DFT results

compound; method; energy per unit area to separate the interface into unrelaxed slabs [J m⁻²]; interface distance d [Å]; WF of the contact [eV]; vacuum level change (sheet-covered minus bare surface) [eV]
single-layer WSSe (Se side down) in contact with PtTe2; r2SCAN+rVV10; 0.281; 3.57; 4.39; 0.666
single-layer MoSe2 in contact with TaS2; r2SCAN+rVV10; 0.367; 3.16; 6.13; -0.546
single-layer MoTe2 in contact with Cd(0001); r2SCAN+rVV10; 0.468; 3.41; 3.89; 0.166
single-layer Bi2Se3 in contact with TaS2; r2SCAN+rVV10; 0.269; 3.23; 6.13; -0.247